Computed values

r2SCAN+rVV10 shifted to the HSE06 gap run on monoclinic Li₂Sn(OH)₆·2H₂O in P2₁/c finished: lowest photon energy with direct absorption coefficient α_dir ≥ 1 μm⁻¹ = 6.59 eV, computed absorption onset energy minus bandgap = 0.26 eV, lowest photon energy with direct absorption coefficient α_dir ≥ 10 μm⁻¹ = 7.09 eV, α at 589 nm (direct transitions only) = 0.00 per μm, ideal solar cell efficiency η (thickness L = 0.5 μm, direct absorption) = 0.0 %
r2SCAN shifted to the HSE06 gap run on monoclinic Cu₂(OH)₃Cl in P2₁/c finished: lowest photon energy with direct absorption coefficient α_dir ≥ 1 μm⁻¹ = 3.88 eV, computed absorption onset energy minus bandgap = 0.04 eV, lowest photon energy with direct absorption coefficient α_dir ≥ 10 μm⁻¹ = 4.22 eV, α at 589 nm (direct transitions only) = 0.00 per μm, ideal solar cell efficiency η (thickness L = 0.5 μm, direct absorption) = 0.1 %